Calculated properties

r2SCAN meta-GGA gives antifluorite diberyllium boride an isotropic shear modulus of 120 GPa, an isotropic Young's modulus of 283 GPa, an isotropic Poisson's ratio of 0.181, an elastic constant C11 of 271 GPa, an elastic constant C12 of 86.6 GPa and an elastic constant C13 of 86.6 GPa. When it is measured, the shear modulus is 123 GPa (ceramic, ultrasonic velocity).
DFT (PBEsol) predicts that rocksalt cesium hydride [Fm-3m] has an isotropic shear modulus of 7.52 GPa, an isotropic Young's modulus of 18.1 GPa, an isotropic Poisson's ratio of 0.204, an elastic constant C11 of 26.5 GPa, an elastic constant C12 of 2.0 GPa and an elastic constant C13 of 2.0 GPa.